Crystal, Space group, Case, Functional, Remark, m_e* [m_e]
Ga2O7Si2, "C2/m, No. 12", uniaxial strain ε = -1.2% along [001], TASK, -, 0.45
C12H12Cl4N2Pt, P-1, -, vdW-DF3-opt2, -, 0.92
Hf4Se10Zr, -, "two-dimensional (2D) nanosheet, biaxial strain ε_∥ = +1.5%", optPBE-vdW, doubtful, 0.41
Ag2O3SeSiSr, "P1, No. 1", -, HSE12, -, 0.28
HI2Lu, "P6_3/mmc, No. 194", -, vdW-DF, -, 0.73
CuF6Gd, "R-3m, No. 166", -, PBEsol+SOC, doubtful: the gap is so narrow that the bands may be inverted, 1.07
F6PbRbRh, "F-43m, No. 216", pressure: 4 GPa, OFR2, -, 0.89
Mg2C3, Pnnm, -1% biaxial strain in the (001) plane, rSCAN, -, 0.47
ClH3Sn, "Cmc2_1, No. 36", -, HSE06+D3, -, 0.50
Bi2Ge2Se5, -, two-dimensional (2D) nanosheet, DFT (LDA), -, 0.11
Ac2CaO4, "I4/mmm, No. 139", -, DFT (r2SCAN), -, 0.52
AsS2, C2/m, -1% uniaxial strain along [010], rev-vdW-DF2, -, 0.45